[PBE+D3(BJ)] Ba3Sr2Bi3 in P-4m2: theoretical energy gap = 0.00 eV
[DFT (r2SCAN)] W2MoGeSi5 in Cm: theoretical energy gap = 0.00 eV
[DFT (PBEsol)] MoAg in Cmmm, +1% uniaxial deformation along [001]: theoretical energy gap = 0.00 eV
[DFT (PBEsol)] ordered InP0.5As0.5 in Cm (remark: doubtful: the gap is so narrow that the bands may be crossed or inverted): theoretical energy gap = 0.04 eV
[GFN1-xTB (tight binding)] ScB5As6 in Amm2: theoretical energy gap = 0.00 eV
[DFT (PBE)] AlB2N3 in P63mc, biaxially strained by +1% in the (0001) plane: theoretical energy gap = 3.99 eV
[rev-vdW-DF2] Mn3Te4 in R-3m: theoretical energy gap = 0.00 eV
[DFT (r2SCAN)] CaCo2Si4O12 in C2: theoretical energy gap = 0.49 eV